Calculated properties

| crystal | space group | case | functional | result |
|---|---|---|---|---|
| VMo3N4 | P-6m2 | - | DFT-r2SCAN | electronic density of states near the Fermi level (within about 0.2 eV) 0.348 states/eV per atom |
| trinickel nitride | P-6m2 | - | PET-OMat-S (machine-learned potential) | lowest zone-centre optic mode frequency (negative when imaginary) 115.8 1/cm |
| KAgZn3S4 | Cm | - | DFT-PBEsol | V/N 21 Å³ per atom |
| Fr2Cs6Te3Se | Fmm2 | - | PET-MAD-S 1.6 (machine-learned potential) | V/N 57 Å³ per atom |
| SnPtO4 | I4_1md | - | DFT-r2SCAN | CBM effective mass 0.46 m0 |
| Mg5ZnTe2SSe3 | P1 | - | DFT-r2SCAN | D_calc 3.617 g/cm^3; mean nearest-neighbour distance 2.519 Å; unit-cell edge length a 7.356 Å; unit cell dimension b 7.405 Å; lattice parameter c 8.087 Å; mean separation ⟨d⟩ between sulfur and its 4 closest neighbors 2.452 Å |
| ordered CaCuP0.5As0.5 | P-6m2 | -0.8% uniaxial strain along [1-100] | DFT-r2SCAN | lowest zone-centre optic mode frequency (negative when imaginary) 90.84 1/cm |
| Ir3Pt | P4/mmm | - | SevenNet-0 (machine-learned potential) | V/N 15 Å³ per atom |